Calculated properties

We ran HSE06 on an oxygen vacancy next to substitutional sulfur on the oxygen site in β-gallia (charge +1, spin 1/2, on the O site with 3 Ga at a mean 1.91 Å and the O site with 3 Ga at a mean 1.91 Å, about C1 symmetry, nucleus: Ga with 5 O at 1.90 to 2.05 Å, 3.43 Å from the atom with the most spin) (remark: this charge is never the stable one; the isotropic part lacks core polarization) and found that its ⁶⁹Ga A-tensor eigenvalue of least magnitude is 194 MHz, its intermediate-magnitude principal value of the ⁶⁹Ga hyperfine tensor is 195 MHz and its ⁶⁹Ga A-tensor eigenvalue of largest magnitude is 234 MHz. When the lithium interstitial next to substitutional cadmium on the gallium site in wurtzite gallium mononitride (charge +1, spin 1/2, about Cs symmetry, nucleus: Ga with 4 N at 1.94 Å, 1.94 Å from the atom with the most spin, mean of 2 alike) is calculated with HSE06 (remark: the isotropic part lacks core polarization), the ⁶⁹Ga A-tensor eigenvalue of least magnitude is -96.0 MHz, the intermediate-magnitude principal value of the ⁶⁹Ga hyperfine tensor is -102 MHz and the ⁶⁹Ga A-tensor eigenvalue of largest magnitude is -103 MHz. We ran HSE06 on substitutional oxygen on the arsenic site next to an arsenic antisite on the gallium site in ZB gallium monoarsenide (charge 0, spin 1/2, about C3v symmetry, nucleus: Ga with 4 As at 2.45 to 2.46 Å, 11.96 Å from the atom with the most spin, mean of 3 alike) (remark: this charge is never the stable one; the cell is far too small for this state; rough, as it's sensitive to the k-mesh; the isotropic part lacks core polarization) and found that its ⁶⁹Ga A-tensor eigenvalue of least magnitude is 56.2 MHz, its intermediate-magnitude principal value of the ⁶⁹Ga hyperfine tensor is 56.5 MHz and its ⁶⁹Ga A-tensor eigenvalue of largest magnitude is 58.0 MHz. When an oxygen vacancy next to substitutional gallium on the zirconium site in monoclinic zirconium oxide (charge +2, spin 1/2, on the O site with 3 Zr at a mean 2.09 Å, about C1 symmetry, nucleus: Ga with 5 O at 1.92 to 2.03 Å, part of the defect, 1.97 Å from the atom with the most spin) is calculated with HSE06 (remark: the isotropic part lacks core polarization), the ⁶⁹Ga A-tensor eigenvalue of least magnitude is -79.1 MHz, the intermediate-magnitude principal value of the ⁶⁹Ga hyperfine tensor is -80.9 MHz and the ⁶⁹Ga A-tensor eigenvalue of largest magnitude is -82.0 MHz. We ran HSE06 on Mg on Ga's site next to a vacancy of P in zinc-blende GaP in F-43m (charge -1, spin 1/2, about Cs symmetry, nucleus: Ga with 4 P at 2.35 to 2.36 Å, 3.95 Å from the atom with the most spin, mean of 2 alike) (remark: the isotropic part lacks core polarization) and found that its ⁶⁹Ga A-tensor eigenvalue of least magnitude is 111 MHz, its intermediate-magnitude principal value of the ⁶⁹Ga hyperfine tensor is 113 MHz and its ⁶⁹Ga A-tensor eigenvalue of largest magnitude is 130 MHz. When substitutional lithium on the aluminum site next to substitutional gallium on the aluminum site in w-aluminium nitride (charge +1, spin 3/2, about Cs symmetry, nucleus: Ga with 4 N at 1.92 to 1.96 Å, part of the defect, 3.8 Å from the atom with the most spin) is calculated with HSE06 (remark: the isotropic part lacks core polarization), the ⁶⁹Ga A-tensor eigenvalue of least magnitude is -29.3 MHz, the intermediate-magnitude principal value of the ⁶⁹Ga hyperfine tensor is -33.7 MHz and the ⁶⁹Ga A-tensor eigenvalue of largest magnitude is -34.0 MHz. We ran HSE06 on Ga on Hf's site next to N on O's site in HfZrO4 in Pc (polar orthorhombic phase, Hf and Zr in alternate (001) planes, charge +1, spin 1/2, on the O site with 2 Hf and 1 Zr at a mean 2.11 Å, about C1 symmetry, nucleus: Ga with 4 O at 1.86 to 2.15 Å and 1 N at 1.92 Å, part of the defect, 1.92 Å from the atom with the most spin) (remark: the isotropic part lacks core polarization) and found that its ⁶⁹Ga A-tensor eigenvalue of least magnitude is -154 MHz, its intermediate-magnitude principal value of the ⁶⁹Ga hyperfine tensor is -161 MHz and its ⁶⁹Ga A-tensor eigenvalue of largest magnitude is -166 MHz. When substitutional rhodium on the gallium site in indium gallium zinc oxide in No. 10 (Ga and Zn ordered in rows, charge -1, spin 1/2, about Cs symmetry, nucleus: Ga with 5 O at 1.92 to 1.98 Å, 3.1 Å from the atom with the most spin) is calculated with HSE06 (remark: the isotropic part lacks core polarization), the ⁶⁹Ga A-tensor eigenvalue of least magnitude is -12.1 MHz, the intermediate-magnitude principal value of the ⁶⁹Ga hyperfine tensor is -13.3 MHz and the ⁶⁹Ga A-tensor eigenvalue of largest magnitude is -13.5 MHz.